Calculated properties

Formula & System & Functional & Remark & Eem^vert (e⁻ capture, initial q = +1) [eV] & E_opt (vertical), electron photoionization to the conduction band from charge 0 [eV] & Eem for hole capture at q = 0 (vertical, if radiative) [eV] & Vertical valence-band-to-defect transition energy, initial charge +1 [eV] \\
\hline
cubic diamond (carbon) & silicon–hydrogen complex (Si(C)–H(i)), net magnetization 0 μB (q = +1), 1 μB (q = 0), metastable geometry for q = +1 & HISS & the pair isn't bound at some charges; such values missed their lab check & 1.29 & 4.52 & 1.50 & 4.73 \\